Mg2ZnSb2 in P3m1 was studied in r2SCAN, where its √⟨u_c²⟩ of Mg at 298 K equals 0.137 Å, its r.m.s. amplitude of thermal vibration of Mg transverse to the c-axis at T = 298 K equals 0.155 Å, its √⟨u_c²⟩ of Zn at 298 K equals 0.157 Å, its r.m.s. amplitude of thermal vibration of Zn transverse to the c-axis at T = 298 K equals 0.139 Å, its √⟨u_c²⟩ of Sb at 298 K equals 0.117 Å and its r.m.s. amplitude of thermal vibration of Sb transverse to the c-axis at T = 298 K equals 0.138 Å.
CuZn(SO4)2 in P2_1/c was studied in r2SCAN, where its rms displacement of Cu along the a axis at 298 K equals 0.111 Å, its rms vibrational amplitude of Cu in the b direction at 298 K equals 0.090 Å, its √⟨u_c²⟩ of Cu at 298 K equals 0.077 Å, its rms displacement of Zn along the a axis at 298 K equals 0.090 Å, its rms vibrational amplitude of Zn in the b direction at 298 K equals 0.096 Å and its √⟨u_c²⟩ of Zn at 298 K equals 0.090 Å.
LaB3O6 in C2/c was studied in r2SCAN, where its rms displacement of La along the a axis at 298 K equals 0.069 Å, its rms vibrational amplitude of La in the b direction at 298 K equals 0.068 Å, its √⟨u_c²⟩ of La at 298 K equals 0.074 Å, its rms displacement of B along the a axis at 298 K equals 0.074 Å, its rms vibrational amplitude of B in the b direction at 298 K equals 0.069 Å and its √⟨u_c²⟩ of B at 298 K equals 0.082 Å.
K2AgF4 in P21/c was studied in r2SCAN, where its rms displacement of F along the a axis at 298 K equals 0.143 Å, its rms vibrational amplitude of F in the b direction at 298 K equals 0.135 Å and its √⟨u_c²⟩ of F at 298 K equals 0.139 Å.
Ba3La2(CO3)5F2 in C2/m was studied in r2SCAN, where its rms displacement of F along the a axis at 298 K equals 0.131 Å, its rms vibrational amplitude of F in the b direction at 298 K equals 0.148 Å and its √⟨u_c²⟩ of F at 298 K equals 0.100 Å.
Within r2SCAN, Ag2InAlO4 in P-3m1 is found to have a √⟨u_c²⟩ of Ag at 298 K of 0.069 Å, a r.m.s. amplitude of thermal vibration of Ag transverse to the c-axis at T = 298 K of 0.109 Å, a √⟨u_c²⟩ of In at 298 K of 0.086 Å, a r.m.s. amplitude of thermal vibration of In transverse to the c-axis at T = 298 K of 0.065 Å, a √⟨u_c²⟩ of Al at 298 K of 0.074 Å and a r.m.s. amplitude of thermal vibration of Al transverse to the c-axis at T = 298 K of 0.074 Å.
LiSr3RuO6 in R-3c was studied in r2SCAN, where its √⟨u_c²⟩ of Li at 298 K equals 0.135 Å, its r.m.s. amplitude of thermal vibration of Li transverse to the c-axis at T = 298 K equals 0.160 Å, its √⟨u_c²⟩ of Sr at 298 K equals 0.077 Å, its r.m.s. amplitude of thermal vibration of Sr transverse to the c-axis at T = 298 K equals 0.076 Å, its √⟨u_c²⟩ of Ru at 298 K equals 0.061 Å and its r.m.s. amplitude of thermal vibration of Ru transverse to the c-axis at T = 298 K equals 0.059 Å.
Within r2SCAN, CaGe(BO3)2 in R-3 is found to have a √⟨u_c²⟩ of O at 298 K of 0.088 Å and a r.m.s. amplitude of thermal vibration of O transverse to the c-axis at T = 298 K of 0.068 Å.
Sr4SeS3 in C2/m was studied in r2SCAN+rVV10, where its rms displacement of S along the a axis at 298 K equals 0.093 Å, its rms vibrational amplitude of S in the b direction at 298 K equals 0.092 Å and its √⟨u_c²⟩ of S at 298 K equals 0.093 Å.
ZrCuSiAs-type LaZnAsO was studied in r2SCAN, where its √⟨u_c²⟩ of O at 298 K equals 0.096 Å and its r.m.s. amplitude of thermal vibration of O transverse to the c-axis at T = 298 K equals 0.079 Å.
C4H10N2O10Zn in C2/c was studied in r2SCAN+rVV10, where its rms displacement of O along the a axis at 298 K equals 0.163 Å, its rms vibrational amplitude of O in the b direction at 298 K equals 0.191 Å and its √⟨u_c²⟩ of O at 298 K equals 0.170 Å.
Cs2KCoCl6 in Immm was studied in r2SCAN+U+rVV10, where its rms displacement of Cs along the a axis at 298 K equals 0.178 Å, its rms vibrational amplitude of Cs in the b direction at 298 K equals 0.181 Å, its √⟨u_c²⟩ of Cs at 298 K equals 0.177 Å, its rms displacement of K along the a axis at 298 K equals 0.130 Å, its rms vibrational amplitude of K in the b direction at 298 K equals 0.131 Å and its √⟨u_c²⟩ of K at 298 K equals 0.130 Å.
wurtzite copper(I) iodide in P6_3mc was studied in r2SCAN+rVV10, where its √⟨u_c²⟩ of Cu at 298 K equals 0.149 Å, its r.m.s. amplitude of thermal vibration of Cu transverse to the c-axis at T = 298 K equals 0.157 Å, its √⟨u_c²⟩ of I at 298 K equals 0.118 Å and its r.m.s. amplitude of thermal vibration of I transverse to the c-axis at T = 298 K equals 0.124 Å.
Nd4Cu2O7 in C2/m was studied in r2SCAN, where its rms displacement of Nd along the a axis at 298 K equals 0.072 Å, its rms vibrational amplitude of Nd in the b direction at 298 K equals 0.069 Å, its √⟨u_c²⟩ of Nd at 298 K equals 0.074 Å, its rms displacement of Cu along the a axis at 298 K equals 0.102 Å, its rms vibrational amplitude of Cu in the b direction at 298 K equals 0.088 Å and its √⟨u_c²⟩ of Cu at 298 K equals 0.097 Å.
Ba2Mg2B2TeO10 in Cmce was studied in r2SCAN, where its rms displacement of B along the a axis at 298 K equals 0.085 Å, its rms vibrational amplitude of B in the b direction at 298 K equals 0.066 Å, its √⟨u_c²⟩ of B at 298 K equals 0.068 Å, its rms displacement of Te along the a axis at 298 K equals 0.069 Å, its rms vibrational amplitude of Te in the b direction at 298 K equals 0.059 Å and its √⟨u_c²⟩ of Te at 298 K equals 0.058 Å.
Within r2SCAN, LiSrC3O3N3 in C2/c is found to have an rms displacement of Li along the a axis at 298 K of 0.119 Å, an rms vibrational amplitude of Li in the b direction at 298 K of 0.108 Å, a √⟨u_c²⟩ of Li at 298 K of 0.117 Å, an rms displacement of Sr along the a axis at 298 K of 0.081 Å, an rms vibrational amplitude of Sr in the b direction at 298 K of 0.093 Å and a √⟨u_c²⟩ of Sr at 298 K of 0.109 Å.
Cu2C3S3 in P-1 was studied in r2SCAN, where its rms displacement of Cu along the a axis at 298 K equals 0.150 Å, its rms vibrational amplitude of Cu in the b direction at 298 K equals 0.166 Å, its √⟨u_c²⟩ of Cu at 298 K equals 0.111 Å, its rms displacement of C along the a axis at 298 K equals 0.121 Å, its rms vibrational amplitude of C in the b direction at 298 K equals 0.086 Å and its √⟨u_c²⟩ of C at 298 K equals 0.081 Å.
Within r2SCAN+U, MgNi2O4 in I41/amd is found to have a √⟨u_c²⟩ of Mg at 298 K of 0.070 Å, a r.m.s. amplitude of thermal vibration of Mg transverse to the c-axis at T = 298 K of 0.073 Å, a √⟨u_c²⟩ of Ni at 298 K of 0.064 Å, a r.m.s. amplitude of thermal vibration of Ni transverse to the c-axis at T = 298 K of 0.057 Å, a √⟨u_c²⟩ of O at 298 K of 0.077 Å and a r.m.s. amplitude of thermal vibration of O transverse to the c-axis at T = 298 K of 0.071 Å.
Ba3GdRe2O9 in P6_3/mmc was studied in r2SCAN, where its √⟨u_c²⟩ of Ba at 298 K equals 0.096 Å, its r.m.s. amplitude of thermal vibration of Ba transverse to the c-axis at T = 298 K equals 0.093 Å, its √⟨u_c²⟩ of Gd at 298 K equals 0.058 Å, its r.m.s. amplitude of thermal vibration of Gd transverse to the c-axis at T = 298 K equals 0.063 Å, its √⟨u_c²⟩ of Re at 298 K equals 0.055 Å and its r.m.s. amplitude of thermal vibration of Re transverse to the c-axis at T = 298 K equals 0.059 Å.
Within r2SCAN, BiZn2ScO6 in R3 is found to have a √⟨u_c²⟩ of O at 298 K of 0.091 Å and a r.m.s. amplitude of thermal vibration of O transverse to the c-axis at T = 298 K of 0.079 Å.
Within r2SCAN, Ca2N2F in C2/c is found to have an rms displacement of F along the a axis at 298 K of 0.091 Å, an rms vibrational amplitude of F in the b direction at 298 K of 0.143 Å and a √⟨u_c²⟩ of F at 298 K of 0.098 Å.
Within r2SCAN+U, åkermanite-type Ba2MnGe2O7 is found to have a √⟨u_c²⟩ of Ba at 298 K of 0.094 Å, a r.m.s. amplitude of thermal vibration of Ba transverse to the c-axis at T = 298 K of 0.098 Å, a √⟨u_c²⟩ of Mn at 298 K of 0.107 Å, a r.m.s. amplitude of thermal vibration of Mn transverse to the c-axis at T = 298 K of 0.085 Å, a √⟨u_c²⟩ of Ge at 298 K of 0.077 Å and a r.m.s. amplitude of thermal vibration of Ge transverse to the c-axis at T = 298 K of 0.082 Å.
Within r2SCAN, RuAsTe in P21/c is found to have an rms displacement of Te along the a axis at 298 K of 0.061 Å, an rms vibrational amplitude of Te in the b direction at 298 K of 0.058 Å and a √⟨u_c²⟩ of Te at 298 K of 0.058 Å.
Within r2SCAN+rVV10, C12H24INaO6 in R-3 is found to have a √⟨u_c²⟩ of Na at 298 K of 0.129 Å, a r.m.s. amplitude of thermal vibration of Na transverse to the c-axis at T = 298 K of 0.127 Å, a √⟨u_c²⟩ of H at 298 K of 0.220 Å, a r.m.s. amplitude of thermal vibration of H transverse to the c-axis at T = 298 K of 0.226 Å, a √⟨u_c²⟩ of C at 298 K of 0.163 Å and a r.m.s. amplitude of thermal vibration of C transverse to the c-axis at T = 298 K of 0.169 Å.